Computed values

Ta6Nb (space group R-3)
functional: r²SCAN
width of the hyperbolic region: 0.00 eV

CaMg2Pt intermetallic (space group Pnma)
functional: r²SCAN
width of the hyperbolic region: 0.00 eV

palladium silver telluride (Pd5AgTe) (space group P4/mmm)
functional: r²SCAN
width of the hyperbolic region: 0.00 eV

Mg3Pd4In intermetallic (space group I4/mmm)
functional: r²SCAN
width of the hyperbolic region: 0.00 eV

Gd2Ni7 intermetallic (space group R-3m)
functional: r²SCAN
width of the hyperbolic region: 0.00 eV

Ag4Al5 intermetallic (space group P-1)
functional: r²SCAN
width of the hyperbolic region: 0.00 eV

LaIrCu4 intermetallic (space group Cmmm)
functional: r²SCAN
width of the hyperbolic region: 0.00 eV

YbNi2Si2 (space group I4/mmm)
functional: r²SCAN
width of the hyperbolic region: 0.00 eV

ZrNi4P2 (space group P42/mnm)
functional: r²SCAN
width of the hyperbolic region: 0.00 eV

DyHg3 intermetallic (space group P63/mmc)
functional: r²SCAN
width of the hyperbolic region: 0.00 eV

magnesium iridium zinc boride (Mg2Ir5ZnB2) (space group P4/mbm)
functional: r²SCAN
width of the hyperbolic region: 0.00 eV

NiCu3 intermetallic (space group Pmmn)
functional: r²SCAN
width of the hyperbolic region: 0.00 eV

Pt3Te8 (space group R-3)
functional: r2SCAN+rVV10
width of the hyperbolic region: 0.00 eV

Mg6ZnIn5 intermetallic (space group P2/m)
functional: r²SCAN
width of the hyperbolic region: 0.00 eV

YMg2Cu9 intermetallic (space group P63/mmc)
functional: r²SCAN
width of the hyperbolic region: 0.00 eV

Ta3MnB7 (space group Cmcm)
functional: r²SCAN
width of the hyperbolic region: 0.00 eV

Y3Mg2Ir2PtZn (space group Amm2)
functional: r²SCAN
width of the hyperbolic region: 0.00 eV

Y3Mg3Pt2Cu intermetallic (space group P-62m)
functional: r²SCAN
width of the hyperbolic region: 0.00 eV

CuAu4Al2 intermetallic (space group R-3m)
functional: r²SCAN
width of the hyperbolic region: 0.00 eV

Pd4Au3 intermetallic (space group Immm)
functional: r²SCAN
width of the hyperbolic region: 0.00 eV

TaW (space group C2/m)
functional: r²SCAN
width of the hyperbolic region: 0.00 eV

lanthanum nickel boride (LaNi4B) (space group P6/mmm)
functional: r²SCAN
width of the hyperbolic region: 0.00 eV

yttrium platinum silicide (YPt2Si2) (space group I4/mmm)
functional: r²SCAN
width of the hyperbolic region: 0.00 eV

CaIrCu intermetallic (space group Imma)
functional: r²SCAN
width of the hyperbolic region: 0.00 eV